{"compound": "GeS2", "system": "isolated sheet, isotropic in-plane strain of +1.6%", "method": "HSE06", "theoretical E_gap [eV]": 2.42}